DFT results

Crystal; Symmetry; Case; Method; Remark; Isotropic ²⁹Si hyperfine coupling a [MHz]; Axial ²⁹Si hyperfine coupling b (A∥ = a + 2b) [MHz]
4H-SiC; -; point defect V_C, 4H polytype, charge -1, spin 1/2, on the quasi-cubic site of C, about Cs symmetry, nucleus: Si with 3 C at 1.95 to 2.07 Å and 1 Si at 2.55 Å, 2.77 Å from the atom with the most spin; PBEsol on HSE06 geometries; "rough, as it's sensitive to the k-mesh; the isotropic part lacks core polarization"; -2.07; -3.24
β-Si3N4; P63/m; P on Si's site next to interstitial H, charge -1, spin 1/2, about C1 symmetry, nucleus: Si with 4 N at 1.73 to 1.75 Å, 2.91 Å from the atom with the most spin; r2SCAN on HSE06 geometries; "this charge is never the stable one; the isotropic part lacks core polarization"; -30.5; -2.10
diamond cubic Si; #227; point defect Ag_Si, charge -2, spin 1/2, about C1 symmetry, nucleus: Si with 4 Si at 2.36 to 2.37 Å, 7.64 Å from the atom with the most spin; HSE06; the isotropic part lacks core polarization; -30.3; -3.44
alpha-quartz SiO2; P3221; Sn on Si's site next to interstitial O, charge +1, spin 1/2, about C1 symmetry, nucleus: Si with 4 O at 1.59 to 1.62 Å, 5.17 Å from the atom with the most spin; PBEsol on HSE06 geometries; the isotropic part lacks core polarization; 0.53; -0.14